Calculated properties

Ti2In2N (R-3m), (11-20) surface, 7.8 Å film / DFT (r2SCAN) / average nearest-neighbor distance ⟨d_NN⟩: 2.350 Å / film thickness t from the outermost nuclear positions: 6.595 Å / shortest interatomic distance: 1.934 Å